DFT (PBEsol) gives CsLiCdS2 (P3m1) a formation energy of -1.06 eV per atom.

DFT (r2SCAN) gives Mo₂O₃ (R-3c, No. 167) a volume of 10.5 Å³ per atom.

GW (G0W0 from PBEsol) predicts that WAl (P4/nmm) has a calculated band gap of 0.00 eV.

DFT-LDA gives Sn₃SSe₅ (P3m1, No. 156) a volume of 24.1 Å³ per atom.

rVV10 predicts that HfPt₂S₅Se (P3m1, No. 156) has a bulk modulus of 46 GPa.

HSE03 predicts that HfZr₂ (P6/mmm, No. 191) ((0001) plane strained biaxially by -1.5%) has a volume of 22.2 Å³ per atom.

DFT (r2SCAN) predicts that Ni₂CuGa (P4/mmm, No. 123) has a volume of 11.3 Å³ per atom.

DFT (PBEsol) predicts that Ta₂Ir (I4/mcm, No. 140) has a density of states within about 0.2 eV of the Fermi level of 0.814 states/eV per atom, a shear modulus (Hill average) of 84.92 GPa, a Young's modulus (Hill average) of 229.7 GPa, an elastic constant C11 of 381.0 GPa, an elastic constant C12 of 221.0 GPa and an elastic constant C13 of 169.2 GPa.

hybrid DFT (HSE06) predicts that Na2CdZn3AlGaS8 (P1) has a volume of 22.3 Å³ per atom.

MACE-MPA-0 (machine-learned potential) gives Cu3Au-type Pd₃Sn ((110) plane strained biaxially by +2%) (remark: without LO-TO splitting) a highest zone-center phonon of 186 cm⁻¹.

DFT (r2SCAN) predicts that ScAuAg (I4mm, No. 107) (ε_[110] = -2%, uniaxial) (remark: without LO-TO splitting) has a highest zone-center phonon of 217 cm⁻¹.

DFT (r2SCAN) predicts that D019 Fe₃Sn ((0001) plane strained biaxially by +2.4%) has a lowest optical phonon at the zone centre (negative if imaginary) of 83.69 cm⁻¹.